{"compound": "Lu2Ni2Al", "space_group": "Immm", "method": "r2SCAN", "width of hyperbolic range [eV]": 0.00, "mean interband ε2 from 800 to 2500 nm": 35}
{"compound": "lanthanum zinc aluminum germanide La2Zn3AlGe4", "space_group": "P-4m2, no. 115", "method": "r2SCAN", "width of hyperbolic range [eV]": 0.05, "mean interband ε2 from 800 to 2500 nm": 33}
{"compound": "nickel gallium germanide Ni2GaGe", "space_group": "P21, no. 4", "method": "r2SCAN", "width of hyperbolic range [eV]": 0.00, "mean interband ε2 from 800 to 2500 nm": 29}
{"compound": "CaRhGe3", "space_group": "I4mm", "method": "r2SCAN", "width of hyperbolic range [eV]": 0.00, "mean interband ε2 from 800 to 2500 nm": 47}
{"compound": "yttrium zinc silicide Y2Zn5Si", "space_group": "Cmcm, no. 63", "method": "r2SCAN", "width of hyperbolic range [eV]": 0.00, "mean interband ε2 from 800 to 2500 nm": 36}
{"compound": "yttrium selenide Y5Se7", "space_group": "C2/m, no. 12", "method": "r2SCAN+rVV10", "width of hyperbolic range [eV]": 0.54, "mean interband ε2 from 800 to 2500 nm": 3.6}
{"compound": "Ba2PtAu3Ge4", "space_group": "P-4m2", "method": "r2SCAN", "width of hyperbolic range [eV]": 0.00, "mean interband ε2 from 800 to 2500 nm": 27}
{"compound": "Sc-Rh-Ga compound ScRh2Ga", "space_group": "P4/mmm, no. 123", "method": "r2SCAN", "width of hyperbolic range [eV]": 0.00, "mean interband ε2 from 800 to 2500 nm": 37}
{"compound": "Sc-Zr-Ru compound ScZrRu", "space_group": "Ima2, no. 46", "method": "r2SCAN", "width of hyperbolic range [eV]": 0.00, "mean interband ε2 from 800 to 2500 nm": 42}
{"compound": "Ca-In-Al compound Ca2In8Al", "space_group": "P4/mmm, no. 123", "method": "r2SCAN", "width of hyperbolic range [eV]": 0.00, "mean interband ε2 from 800 to 2500 nm": 61}
{"compound": "Pt-Zn compound Pt2Zn", "space_group": "P2/m, no. 10", "method": "r2SCAN", "width of hyperbolic range [eV]": 0.00, "mean interband ε2 from 800 to 2500 nm": 37}
{"compound": "Ca-Ni-In-Sn compound Ca2Ni4InSn3", "space_group": "P-4m2, no. 115", "method": "r2SCAN", "width of hyperbolic range [eV]": 0.00, "mean interband ε2 from 800 to 2500 nm": 30}
{"compound": "strontium bismuth antimonide Sr2Bi4Sb", "space_group": "Fmmm, no. 69", "method": "r2SCAN+rVV10", "width of hyperbolic range [eV]": 0.00, "mean interband ε2 from 800 to 2500 nm": 42}
{"compound": "Ba-Pd-Ga compound Ba2PdGa2", "space_group": "C2/m, no. 12", "method": "r2SCAN", "width of hyperbolic range [eV]": 0.00, "mean interband ε2 from 800 to 2500 nm": 32}
{"compound": "BaPtZn", "space_group": "Pnma", "method": "r2SCAN", "width of hyperbolic range [eV]": 0.00, "mean interband ε2 from 800 to 2500 nm": 28}
{"compound": "Sr2Pd", "space_group": "Pnma", "method": "r2SCAN", "width of hyperbolic range [eV]": 0.00, "mean interband ε2 from 800 to 2500 nm": 33}
{"compound": "Mg9In2Ga", "space_group": "P4/mmm", "method": "r2SCAN", "width of hyperbolic range [eV]": 0.00, "mean interband ε2 from 800 to 2500 nm": 42}
{"compound": "Pt-Au-Al compound Pt2AuAl", "space_group": "P4/mmm, no. 123", "method": "r2SCAN", "width of hyperbolic range [eV]": 0.00, "mean interband ε2 from 800 to 2500 nm": 22}
{"compound": "Sr2Au3Zn4Al", "space_group": "P-4m2", "method": "r2SCAN", "width of hyperbolic range [eV]": 0.00, "mean interband ε2 from 800 to 2500 nm": 37}
{"compound": "Ir-Pt-Zn compound IrPt2Zn3", "space_group": "Cmmm, no. 65", "method": "r2SCAN", "width of hyperbolic range [eV]": 0.00, "mean interband ε2 from 800 to 2500 nm": 27}
{"compound": "Mg2Ag4ZnGa2", "space_group": "C2/m", "method": "r2SCAN", "width of hyperbolic range [eV]": 0.00, "mean interband ε2 from 800 to 2500 nm": 65}
{"compound": "Mg-Ir-Cu compound MgIr2Cu", "space_group": "C2/m, no. 12", "method": "r2SCAN", "width of hyperbolic range [eV]": 0.00, "mean interband ε2 from 800 to 2500 nm": 33}
{"compound": "Mg-Ag-Al compound Mg2Ag5Al", "space_group": "Pbam, no. 55", "method": "r2SCAN", "width of hyperbolic range [eV]": 0.00, "mean interband ε2 from 800 to 2500 nm": 22}
{"compound": "Sc-Pd-Cu-Ga compound Sc4Pd2CuGa", "space_group": "R-3m, no. 166", "method": "r2SCAN", "width of hyperbolic range [eV]": 0.00, "mean interband ε2 from 800 to 2500 nm": 26}
{"compound": "Y4Mg3Fe", "space_group": "P4/mmm", "method": "r2SCAN", "width of hyperbolic range [eV]": 0.00, "mean interband ε2 from 800 to 2500 nm": 27}
{"compound": "Mg-Ag-In compound MgAg8In2", "space_group": "C2/m, no. 12", "method": "r2SCAN", "width of hyperbolic range [eV]": 0.00, "mean interband ε2 from 800 to 2500 nm": 32}
{"compound": "Sr2Ir4GaGe3", "space_group": "P-4m2", "method": "r2SCAN", "width of hyperbolic range [eV]": 0.00, "mean interband ε2 from 800 to 2500 nm": 36}
{"compound": "Sc6Ir5Cu", "space_group": "Cmmm", "method": "r2SCAN", "width of hyperbolic range [eV]": 0.00, "mean interband ε2 from 800 to 2500 nm": 53}
{"compound": "lanthanum yttrium sulfide La3YS4", "space_group": "C2/m, no. 12", "method": "r2SCAN", "width of hyperbolic range [eV]": 0.00, "mean interband ε2 from 800 to 2500 nm": 5.5}
{"compound": "Mg-Pd-Sn compound Mg6Pd2Sn", "space_group": "Immm, no. 71", "method": "r2SCAN", "width of hyperbolic range [eV]": 0.00, "mean interband ε2 from 800 to 2500 nm": 57}
{"compound": "La8P3OS4", "space_group": "R-3m, no. 166", "method": "r2SCAN+rVV10", "width of hyperbolic range [eV]": 0.00, "mean interband ε2 from 800 to 2500 nm": 5.7}
{"compound": "Rh3Zn2Ge2", "space_group": "R-3m", "method": "r2SCAN", "width of hyperbolic range [eV]": 0.00, "mean interband ε2 from 800 to 2500 nm": 22}